DFT results

* Ti2Fe2In (P4/mbm): PET-OMat-S (machine-learned potential) (remark: without LO-TO splitting) top zone-centre optical mode 291 1/cm
* SrAl2O4 (P21), (100)-plane biaxial strain: -1.5%, cell clamped out of plane: PBEsol strain energy per atom 3.693 meV atom⁻¹, average in-plane normal stress (+ tensile, − compressive) -2.630 GPa
* Zr2Nb3CrN6 (P3m1): HSE06 electronic DOS in a window of about ±0.4 eV centered on the Fermi energy 0.297 states/eV per atom, spin polarization P close to the Fermi level -11.21 %, largest local spin magnetic moment μ_spin 2.416 μ_B
* In5N4As (R3m): PBEsol computed band gap 0.00 eV
* Sr2LuSbO6 (C2/m): r2SCAN strong optical absorption onset E_onset at 10 μm⁻¹ 5.307 eV, reflectance at 589 nm 10.64 %, optical constant n at 589 nm 1.968, k at 589 nm 0.000, optical constant n at 193 nm 2.340, k at 193 nm 0.330
* MgRhCo2C (P4/mmm), +0.75% biaxial strain in the (001) plane: PBEsol+DMFT largest long-lived d-shell local moment in the paramagnetic state 0.479 μ_B, instantaneous d-shell moment (maximum over sites) 1.466 μ_B, mass enhancement m*/m 2.116
* MnFeGe (Pmmn), at 8 GPa: MACE-MPA-0 (machine-learned potential) cell volume per atom 12.6 Å³/atom
* BaCo2H6 (P6/mmm): WC net spin moment 0.26 Bohr magnetons per atom
* Mo2IrAg2Pt3 (Pmm2), at the lattice parameters of Mo2IrCo2Pt3: PET-OMat-S (machine-learned potential) bulk modulus B 348 GPa
* CaO (P63mc): r2SCAN strong optical absorption onset E_onset at 10 μm⁻¹ 5.083 eV, reflectance at 589 nm 8.520 %, optical constant n at 589 nm 1.824, k at 589 nm 0.000, optical constant n at 193 nm 2.405, k at 193 nm 0.931; vs experiment: CaO (Fm-3m): refractive index = 1.837 (single crystal, at 589 nm, 298 K)
* C7H3IN4 (P21): r2SCAN+D3(BJ) (remark: doubtful) m_e* 9.02 m0
* GeSi7C2 (Imm2), at 1.5 GPa: HSE06 cell volume per atom 15.5 Å³/atom
* InBiSb2S3Te3 (Cm), Cm site ordering, fraction of unlike pairs = 100%: HSE06+D3(BJ) computed band gap 0.86 eV
* Ni2Pd5 (C2/m): r2SCAN computed band gap 0.00 eV
* YAuO3 (R-3c): r2SCAN+rVV10 (remark: doubtful: it includes the strain energy of another functional's geometry) E_f -1.80 eV/atom
* CoTiN2 (P3m1): r2SCAN+rVV10 (remark: doubtful: it includes the strain energy of another functional's geometry) E_f -0.90 eV/atom